compound & symmetry & theory & volume [Å³ per atom] \\
\hline
MnCuTe4 & No. 14 & r2SCAN+rVV10 & 25.4 \\
PtW & No. 227 & r²SCAN & 15.4 \\
CuZr4O2 & No. 63 & r²SCAN & 15.2 \\
GaMg2SbO6 & No. 146 & r²SCAN & 10.5 \\